Computed values

r²SCAN+rVV10 predicts that the cubic KTaO3(100)/double perovskite Ca3WO6(001) interface has a W_sep of 1.23 J/m^2, a minimum atom–atom distance between film and substrate of 2.08 Å and an interface dipole potential step ΔV of 0.224 eV.